Calculated properties

| Compound | Space group | Method | Result |
|---|---|---|---|
| ZrNb2N | P4/nmm | DFT (r2SCAN) | ρ 7.851 g/cm³; average distance from each atom to its closest neighbor 2.317 Å; lattice parameter a 3.316 Å; cell parameter along the c axis 11.20 Å; mean Zr–neighbor distance (5 nearest neighbors) 2.317 Å |
| LiIrNiGa | F-43m | PBEsol+DMFT | max. long-lived d moment (PM state) 0.090 μB; max. instantaneous d moment 0.991 μB; mass enhancement factor 1.263 |